Computed values

Task: estimate the DFT (PBEsol) result for 21R-SiC (+1% [0001] uniaxial strain).
Answer: mean transverse normal strain -0.090 %

Task: estimate the DFT (r2SCAN) result for La2Y2Lu2O9 (P3m1) (+2.4% uniaxial strain along [0001]).
Answer: mean transverse normal strain -0.608 %

Task: estimate the DFT (PBEsol) result for CdZnSe$_{2}$ (P3m1, no. 156) (-2% [1-100] uniaxial strain).
Answer: mean transverse normal strain 0.657 %

Q: What does DFT (PBE) give for FeCo9 (P-6m2) (+4.5% uniaxial strain along [1-100])?
A: The mean transverse normal strain is -1.272 %.

Task: estimate the DFT (PBEsol) result for Ga2AlN3 (P3m1) (+1.6% uniaxial strain along [0001]).
Answer: mean transverse normal strain -0.259 %

Q: What does DFT (PBEsol) give for HfZrO4 (P-4m2) (+3% uniaxial strain along [110])?
A: The mean transverse normal strain is -0.526 %.

Task: estimate the DFT (r2SCAN) result for Ti$_{3}$V$_{2}$Ge$_{3}$ (P6$_{3}$/mcm, no. 193) (-1.6% [0001] uniaxial strain).
Answer: mean transverse normal strain 0.174 %

Q: What does DFT (PBEsol) give for BaPb2Sn3O9 (P4/mmm) (+3% uniaxial strain along [110])?
A: The mean transverse normal strain is -0.749 %.

Task: estimate the DFT (PBEsol) result for LaLuO$_{3}$ (P3m1, no. 156) (+1% [0001] uniaxial strain).
Answer: mean transverse normal strain -0.231 %

Q: What does DFT (LDA) give for Li7TaO6 (R3) (+1.5% uniaxial strain along [0001])?
A: The mean transverse normal strain is -0.424 %.

Q: What does rev-vdW-DF2 give for NbWTe4 (P-6m2) (+2% uniaxial strain along [1-100])?
A: The mean transverse normal strain is -0.500 %.

Q: What does DFT (PBEsol) give for CuPt-ordered InGaSb$_{2}$ (-2% [11-20] uniaxial strain)?
A: The mean transverse normal strain is 0.532 %.